Calculated properties

thermal ALD of TiSi2 on Si/Ti-terminated C54-TiSi2(131) (axes a < b < c) from Ti(CH3)2Cp2, then SiCl4, then H2, doses: 10 Pa for 2 s then 100 Pa for 10 s then 100 Pa for 10 s, with 5 s purges by a mean-field microkinetic model on rev-vdW-DF2 (worse than guessing on published processes) (remark: this model missed its lab check; the model has no sink for the precursor's carbon, so any that stays limits growth; no growth of TiSi2, with solid TiC favoured; that may be false, as this functional puts deposition too far uphill) → net Si GPC at 200 °C 0.011 atoms/nm², net Ti GPC at 200 °C 0.00 atoms/nm²